Compound  Space group  Case  Theory  Result
monoclinic CsKIn<sub>2</sub>I<sub>4</sub>  No. 10  -  r²SCAN  lattice constant a 8.859 Å; lattice parameter b 5.108 Å; cell length c 8.899 Å
rhombohedral Co<sub>3</sub>NiCu<sub>3</sub>  No. 160  -  r²SCAN  lattice constant a 2.476 Å; cell length c 43.79 Å; density ρ 9.130 g/cm3; mean nearest-neighbor separation 2.475 Å; separation of the closest pair of atoms 2.473 Å
tetragonal ScRu<sub>2</sub>Ge<sub>2</sub>  No. 139  -  r²SCAN  lattice constant a 4.194 Å; cell length c 9.566 Å
monoclinic Ba<sub>3</sub>Ag<sub>2</sub>Sn<sub>2</sub>  No. 12  -  r²SCAN  lattice constant a 12.57 Å; lattice parameter b 5.031 Å; cell length c 8.399 Å; density ρ 5.747 g/cm3; mean nearest-neighbor separation 3.162 Å; lattice angle β of the conventional cell 109.7 degrees
skippenite (Bi2Se2Te)  R-3m  Cl substituting for Te, 25% Cl  r²SCAN+D3(BJ)  lattice constant a 4.246 Å; cell length c 29.55 Å; mean dopant–neighbour distance over the 6 closest atoms 3.217 Å; volume change per atom -0.221 %
CsRbAuP  P2_1/m  K at the Rb position, 1 in 8  r²SCAN  lattice constant a 6.356 Å; lattice parameter b 6.561 Å; cell length c 6.741 Å; mean dopant–neighbour distance over the 15 closest atoms 3.884 Å; volume change per atom -0.646 %
CrB-type MnB  -  Lu<sub>Mn</sub>, x_Lu = 8.33%  r²SCAN  lattice constant a 3.037 Å; lattice parameter b 7.840 Å; cell length c 2.971 Å; mean dopant–neighbour distance over the 7 closest atoms 2.373 Å; volume change per atom 5.996 %
orthorhombic Sn<sub>2</sub>Ge<sub>3</sub>Si<sub>3</sub>  No. 38  As<sub>Sn</sub>, 1 out of 8  r²SCAN  lattice constant a 4.127 Å; lattice parameter b 8.150 Å; cell length c 11.56 Å; mean dopant–neighbour distance over the 4 closest atoms 2.482 Å; volume change per atom -1.066 %